Computed values

HSE06+BSE run on rhombohedral SiCl3 (space group R-3, rhombohedral), under 1 GPa pressure finished: optical transition energy (median) = 9.221 eV